Computed values

tetragonal CdCu$_{2}$GeSe$_{4}$, (100)-plane biaxial strain: -4.5%, cell clamped out of plane by r²SCAN => E$_{strain}$ 45.55 meV atom⁻¹, average in-plane stress (σ$_{xx}$ + σ$_{yy}$)/2 (tensile > 0) -7.575 GPa
HfAu4 [I4/mmm] by r2SCAN+D3(BJ)+SOC => theoretical band gap 0.00 eV
Sn$_{2}$Ni$_{2}$SrBa [Cm, #8], (001) plane strained biaxially by +1.5% by MS0 => theoretical band gap 0.00 eV
RhCo$_{5}$Mo$_{2}$ [Amm2, #38] by MS-PBEl => density of states within about 0.2 eV of the Fermi energy 0.670 states/eV per atom, degree of spin polarisation around E$_{F}$ 21.23 %, largest atomic spin magnetic moment 0.856 μB
Au$_{2}$ZrSc$_{3}$ [P4/mmm, #123] by r²SCAN => density 8.227 g cm⁻³, avg. NN distance r$_{NN}$ 2.965 Å, lattice parameter along the a axis 3.338 Å, c-axis lattice parameter 11.23 Å, average distance from the Au site to its 13 nearest neighbors 3.090 Å
Hg$_{2}$SiSe$_{4}$ [I$\bar{4}$2m, #121] by r2SCAN+D4 => volume per atom 27.7 Å3/atom
C$_{3}$H$_{3}$BrO$_{2}$ [Cmc2$_{1}$, #36], pressurized to 2 GPa by OFR2 => directional harmonic mean hole mass ⟨1/m$_{h}$*⟩⁻¹ 4.040 m_e, optical transition energy (median) 8.220 eV
Sn$_{2}$TiS$_{6}$ [P$\bar{3}$1m, #162] by r2SCAN+rVV10 => E$_{f}$ -0.84 eV/atom